Computed values

When HgGeF3 [P-1] is calculated with r2SCAN+rVV10 shifted to the HSE06 gap, the n (λ = 589 nm, E at 3° to c) is 3.47, the n(589 nm) at 55° from the a axis is 1.76 and the refractive index at 589 nm in a direction 32° from the b axis is 2.16.
When Ta2NbRu3 [Pmma] is calculated with r2SCAN, the average Bader charge of Ta is 1.13 e, the average Bader charge of Nb is 1.24 e and the average Bader charge of Ru is -1.17 e.
We ran r2SCAN+U on Ca2 Mo1 O6 Ti1 [P2_1/c] and found that its theoretical minimum direct band gap is 1.21 eV.
When Ce1 Li3 Se6 Y2 [C2/m] is calculated with r2SCAN, the me* along b is 0.62 m_0 and the effective electron mass m*e (⊥ to that direction) is 0.63 m_0.
When H3PO3 [Pna21] is calculated with r2SCAN+rVV10, the CBM effective mass is 2.80 m_0.
We ran r2SCAN on FeSeS [P2/m] and found that its E above hull is 60 meV/atom, its cohesive energy per atom is 3.74 eV atom⁻¹ and its D_calc is 6.14 g/cm3.
When Mn1 Pd3 [Fm-3m] is calculated with r2SCAN with spin–orbit coupling, the MAE per unit volume is 0.53 MJ/m³ and the E_MAE is 0.20 meV per magnetic atom.
When Tl2CaO4 [Cmcm] is calculated with r2SCAN shifted to the HSE06 gap, the refractive index extrapolated to infinite wavelength is 2.34, the electronic contribution to the dielectric constant is 5.49, the refractive index at a wavelength of 589 nm is 2.65, the long-wavelength birefringence is 0.080, the double refraction for 589 nm light is 0.233 and the direct optical absorption onset E_onset at 1 μm⁻¹ is 2.01 eV.